GW (G₀W₀@PBEsol) run on Mg2PbZnTe4 (space group Pm), +1.5% uniaxial strain along [100] finished: computed direct gap Eg,dir = 2.027 eV, median photon energy hν for optical transitions = 4.772 eV
DFT-r2SCAN run on Zr2Co3NiSi4 (space group C222) finished: incompressibility = 188 GPa